| compound | symmetry | system | method | remark | result | observed |
|---|---|---|---|---|---|---|
| iron tin sulfide Fe3Sn2S2 | R-3m | - | r2SCAN+SOC | - | magnetic anisotropy constant K -0.15 MJ/m³; magnetic anisotropy energy (MAE) -0.037 meV per magnetic atom | - |
| VRhIr intermetallic | Cmcm | Mössbauer hyperfine parameters of 193Ir | r2SCAN | - | electric quadrupole splitting at the iridium nucleus 1.34 mm/s; zz component of the Ir electric-field-gradient tensor in its principal axis system 7.64 ×10²¹ V/m²; EFG asymmetry parameter η at the Ir site 0.93 | - |
| chlorine interstitial at the interface between type-A NiSi2(111) and Si(111) | - | 0.49×10¹⁴ cm⁻² | r2SCAN | another sort of site lies lower; an idealized interface; this method failed its lab check | energy of segregation from the silicon interior to the interface -0.43 eV; interface segregation energy with respect to a bulk-like site in NiSi2 -3.17 eV | - |
| NbMoCo6 intermetallic | Pmm2 | - | r2SCAN+SOC | - | magnetic anisotropy constant K 0.51 MJ/m³; magnetic anisotropy energy (MAE) 0.051 meV per magnetic atom | - |
| LaZrAu2Ga2 | P-6m2 | 197Au Mössbauer spectrum | r2SCAN | - | electric quadrupole splitting at the gold nucleus 3.00 mm/s; zz component of the Au electric-field-gradient tensor in its principal axis system 28.3 ×10²¹ V/m²; EFG asymmetry parameter η at the Au site 0.00 | - |
| Ba3(BO3)P | P63/mmc | Ba-site La (La_Ba), site multiplicity 2, Wyckoff letter b, coordinates 0, 0, 0.25 | r2SCAN with HSE06 band edges | further charges may be stable | (+1/0) donor level above the valence band 2.21 eV | - |
| strontium ferrate(IV) | C2221 | - | r2SCAN+SOC | - | magnetic anisotropy constant K 0.056 MJ/m³; magnetic anisotropy energy (MAE) 0.021 meV per magnetic atom | - |
| GdxY1−xTaO4 (x = 0.25) | C2/c | chemically disordered alloy | r2SCAN | - | mixing energy 0.5 meV atom⁻¹; spin magnetisation per atom 0.00 Bohr magnetons per atom | - |
| Nb2Rh4Zn3 intermetallic | C2/m | neutral Nb-site vacancy (V_Nb), Nb-rich | r2SCAN | ends as Zn on Nb's site beside a vacancy of Zn | change in net magnetisation 0.0 μB | - |
| Co2Rh5Ir2 intermetallic | C2/m | Mössbauer hyperfine parameters of 193Ir | r2SCAN | - | electric quadrupole splitting at the iridium nucleus 0.55 mm/s; zz component of the Ir electric-field-gradient tensor in its principal axis system 3.57 ×10²¹ V/m²; EFG asymmetry parameter η at the Ir site 0.13 | - |
| Y2IrSe | R-3m | 193Ir Mössbauer spectrum | r2SCAN | - | electric quadrupole splitting at the iridium nucleus 0.59 mm/s; zz component of the Ir electric-field-gradient tensor in its principal axis system 3.83 ×10²¹ V/m²; EFG asymmetry parameter η at the Ir site 0.00 | - |
| cesium manganese rhodium chloride CsMnRhCl6 | P312 | - | r2SCAN+SOC | - | m_orb(Mn) for M ∥ c 0.005 μB; orbital moment μL of Mn with magnetisation parallel to [1 −1 0] 0.004 μB | - |
| Y2RuAu intermetallic | P4/mmm | - | r2SCAN | - | zz component of the Au electric-field-gradient tensor in its principal axis system -8.12 ×10²¹ V/m² | - |
| bcc potassium metal | - | - | vdW-DF2 | - | G (polycrystalline average) 1.17 GPa; aggregate Young's modulus 3.19 GPa; effective isotropic Poisson ratio 0.367; elastic stiffness constant C11 4.4 GPa; elastic stiffness constant C12 3.8 GPa; elastic stiffness constant C13 3.8 GPa | shear modulus 1.3 GPa (bcc), Young's modulus 3.53 GPa (bcc, 90 K), Poisson's ratio 0.35 (bcc), C11 3.7 GPa (300 K), C12 3.14 GPa (cubic, single crystal, 295 K) |
| Co4NiIr4 intermetallic | I4/mmm | Mössbauer hyperfine parameters of 193Ir | r2SCAN | - | electric quadrupole splitting at the iridium nucleus -1.00 mm/s; zz component of the Ir electric-field-gradient tensor in its principal axis system -6.42 ×10²¹ V/m²; EFG asymmetry parameter η at the Ir site 0.23 | - |
| K2C2O4·H2O | C2/c | negative charge carriers (e⁻) | r2SCAN+SOC | The electrons are so heavy that they may hop rather than move in bands, which the calculation assumes | (PF/τ)_max (600 K) 11 ×10¹⁰ W/(m K² s) | - |
| NixMn1−xO (x = 0.25) | Fm-3m | chemically disordered alloy | r2SCAN+U | - | spin magnetisation per atom 0.00 Bohr magnetons per atom | - |
| Nb2AuAl intermetallic | P4/mmm | - | r2SCAN | - | EFG asymmetry parameter η at the Nb site 0.59; zz component of the Au electric-field-gradient tensor in its principal axis system -23.3 ×10²¹ V/m²; EFG asymmetry parameter η at the Au site 0.00 | - |
| lanthanum gold silicide LaAu2Si | Cmcm | - | r2SCAN | - | zz component of the Au electric-field-gradient tensor in its principal axis system -12.7 ×10²¹ V/m²; EFG asymmetry parameter η at the Au site 0.51 | - |
| tetragonal Mo5Si3(100) on top of rhombohedral IrF3(10-11) | - | - | r2SCAN+rVV10 | - | interface dipole Δ -2.54 eV | - |
| tetragonal perovskite barium titanium oxide | - | Ba-site Cu (Cu_Ba) | DD-RSH-CAM | By its imaginary polar vibration the perfect crystal would distort at 0 K, and these numbers are for the undistorted form; this method failed its lab check on such levels | (0/-1) acceptor level above the valence band 3.91 eV; (0/-1) acceptor level below the conduction band 0.43 eV | - |
| ZnIn2Se4 | I-4 | - | r2SCAN+rVV10 and r2SCAN | - | hole effective mass including the polaron correction 0.72 m_0 | - |
| palladium gold silicide Pd2AuSi4 | R-3m | - | r2SCAN | - | zz component of the Pd electric-field-gradient tensor in its principal axis system 0.75 ×10²¹ V/m²; magnitude of e²qQ/h at the Pd site 11.9 MHz; highest nuclear quadrupole resonance frequency of palladium 3.57 MHz; zz component of the Au electric-field-gradient tensor in its principal axis system -14.9 ×10²¹ V/m²; EFG asymmetry parameter η at the Au site 0.00 | - |
| barium bismuth indium selenide Ba2BiInSe5 | Cmc21 | - | r2SCAN+SOC | - | intrinsic a-axis conductivity normalised by the relaxation time τ at 600 K 2.7e-05 ×10¹⁸ per Ω m s; relaxation-time-normalized electrical conductivity of the undoped crystal parallel to the b axis at 600 K 2.4e-06 ×10¹⁸ per Ω m s; σcc/τ at zero doping and T = 600 K 1.1e-05 ×10¹⁸ per Ω m s | - |